{"compound": "Li2PtSb", "space_group": "F-43m", "system": "(110) surface, 18.0 Å film", "method": "DFT (PBE)", "average nearest-neighbor distance [Å]": 2.669, "film thickness t from the outermost nuclear positions [Å]": 16.32, "min. internuclear distance [Å]": 2.554}
{"compound": "beta-Sn", "space_group": "I41/amd", "system": "(001) surface, 12.1 Å film", "method": "DFT (PBE)", "average nearest-neighbor distance [Å]": 3.092, "film thickness t from the outermost nuclear positions [Å]": 10.71, "min. internuclear distance [Å]": 3.029}
{"compound": "wurtzite cadmium selenide(10-10) slab", "space_group": "P6_3mc, #186", "system": "3.7 Å thick film", "method": "DFT (PBEsol)", "average nearest-neighbor distance [Å]": 2.569, "film thickness t from the outermost nuclear positions [Å]": 1.907, "min. internuclear distance [Å]": 2.569}
{"compound": "ordered CuIn0.5Al0.5O2(010) slab", "space_group": "C2/m, #12", "system": "7.7 Å thick film", "method": "DFT (PBE)", "average nearest-neighbor distance [Å]": 1.886, "film thickness t from the outermost nuclear positions [Å]": 6.466, "min. internuclear distance [Å]": 1.768}